Simulation summary

crystal  space group  system  theory  theoretical VBM–CBM gap [eV]
Ag4PdCa5(101) surface  P4/mmm  10.6 Å thick layer  HISS  0.00